DFT results

Crystal & Symmetry & Case & Theory & Average volume per atom [Å^3/atom] \\
\hline
ordered BaZr$_{0.5}$Ti$_{0.5}$O$_3$ & No. 123 & ε_[001] = -0.8%, uniaxial & PET-OMAD-S (machine-learned potential) & 14 \\
ordered TiSnS$_{3.5}$Se$_{0.5}$ & No. 156 & ε_[1-100] = -1.6%, uniaxial & PET-OMat-S+D3(BJ) (machine-learned potential) & 21 \\